Simulation summary

* Ti3Te (Pm-3n): DFT (LDA) (remark: doubtful: it includes the strain energy of another functional's geometry) formation energy from the elements -0.4 eV atom⁻¹
* ZnAl5 (P-1): DFT-HSE06 (remark: doubtful: it includes the strain energy of another functional's geometry) formation energy from the elements 0.0 eV atom⁻¹
* Sr2MnO2Cl2 (I4/mmm): DFT-r2SCAN (remark: doubtful: it includes the strain energy of another functional's geometry) formation energy from the elements -2.6 eV atom⁻¹
* Zr3V3C5N (P4/mmm, tetragonal): DFT-r2SCAN formation energy from the elements -0.7 eV atom⁻¹
* Sr3GaO (Pm-3m, cubic): DFT-r2SCAN formation energy from the elements -1.4 eV atom⁻¹
* Hf3NbCN2 (I4mm, tetragonal): DFT-r2SCAN formation energy from the elements -1.3 eV atom⁻¹
* InGa3Al4As8 (R3m, rhombohedral): DFT (LDA) (remark: doubtful: it includes the strain energy of another functional's geometry) formation energy from the elements -0.4 eV atom⁻¹
* AgPtCuAl (Pmmm, orthorhombic): SevenNet-l3i5 (machine-learned potential) formation energy from the elements -0.4 eV atom⁻¹
* Cd4SSe3 (Cm, monoclinic): MACE-MPA-0 (machine-learned potential) formation energy from the elements -0.6 eV atom⁻¹
* SnSi4C5 (I-4m2, tetragonal): mBEEF formation energy from the elements 0.0 eV atom⁻¹
* Ca4YScSe6 (C2/m): MACE-MPA-0 (machine-learned potential) formation energy from the elements -1.9 eV atom⁻¹
* Sr2PdPtBi2 (Pc, monoclinic): rev-vdW-DF2 (remark: doubtful: it includes the strain energy of another functional's geometry) formation energy from the elements -0.6 eV atom⁻¹
* Ti4CrC4 (I4/m, tetragonal): SCAN (remark: doubtful: it includes the strain energy of another functional's geometry) formation energy from the elements -0.8 eV atom⁻¹
* Li2AcAlTe3S (Cm, monoclinic): MACE-MPA-0 (machine-learned potential) formation energy from the elements -1.2 eV atom⁻¹
* BaCd2Ge2 (I4/mmm, tetragonal): BEEF-vdW formation energy from the elements -0.4 eV atom⁻¹
* YAgO2 (P2/m): DFT-PBEsol formation energy from the elements -2.2 eV atom⁻¹
* ScZn3AlO6 (R3m, rhombohedral): DFT-PBEsol formation energy from the elements -2.3 eV atom⁻¹
* CdHgZn2Se3Te (P1, triclinic): DFT-PBEsol formation energy from the elements -0.5 eV atom⁻¹
* Hg2Cd4SeTe5 (P3m1, trigonal): SCAN (remark: doubtful: it includes the strain energy of another functional's geometry) formation energy from the elements -0.4 eV atom⁻¹
* TiMoAl4 (Amm2, orthorhombic): DFT-HSE06 formation energy from the elements -0.3 eV atom⁻¹
* PoCl (C2/m, monoclinic): r2SCAN+rVV10 formation energy from the elements -0.6 eV atom⁻¹
* rubidium tellurate (Rb2TeO4) (I4/mmm, tetragonal): DFT-PBEsol formation energy from the elements -1.4 eV atom⁻¹
* Zn2In (Pmmn, orthorhombic): DFT (LDA) formation energy from the elements 0.1 eV atom⁻¹
* Sr4Pd4SbAs3 (Imm2, orthorhombic): r2SCAN+rVV10 formation energy from the elements -1.1 eV atom⁻¹